First-principles data

Σ39 (111) twist grain boundary in diamond-cubic Si by DFT (r2SCAN) (remark: from thin grains and few k-points, so it can be tenths of an eV off) -> highest occupied level relative to the bulk valence band maximum -0.11 eV, lowest unoccupied level measured from the bulk CBM 0.11 eV